{"formula": "trigonal In3AlSb3P", "sg": "P3m1", "xc": "PET-OMAD-S (machine-learned potential)", "lowest ω_opt(Γ) (< 0 if imaginary) [cm-1]": 28.94}